Simulation summary

Crystal  Symmetry  Case  Functional  Remark  Result
monoclinic HfO2  -  pair made of a vacant Hf site and Nb replacing Hf, in the q = -3 charge state  r2SCAN  such values missed their lab check, which had only other elements  initial-state Hf 4f binding-energy shift from the perfect crystal (one atom 3.3 Å from the defect's centre) -0.48 eV; initial-state Hf 4f binding-energy shift from the perfect crystal (one atom 3.6 Å from the defect's centre) -0.90 eV; initial-state Hf 4f binding-energy shift from the perfect crystal (one atom 4.3 Å from the defect's centre) -0.86 eV; initial-state Hf 4f binding-energy shift from the perfect crystal (one atom 4.5 Å from the defect's centre) -0.62 eV
HfZrO4  Pc  Al on Hf's site next to F on O's site, polar orthorhombic phase, Hf and Zr in alternate (001) planes, charge -2, on the O site with 2 Hf at 2.04 to 2.13 Å and 1 Zr at 2.17 Å  r2SCAN  such values missed their lab check, which had only other elements; the frozen core may make Hf's shifts 10 to 20% too large  initial-state Hf 4f binding-energy shift from the perfect crystal (one atom 3.1 Å from the defect's centre) -0.01 eV; initial-state Hf 4f binding-energy shift from the perfect crystal (one atom 3.8 Å from the defect's centre) -0.42 eV; initial-state Hf 4f binding-energy shift from the perfect crystal (one atom 5.6 Å from the defect's centre) -0.60 eV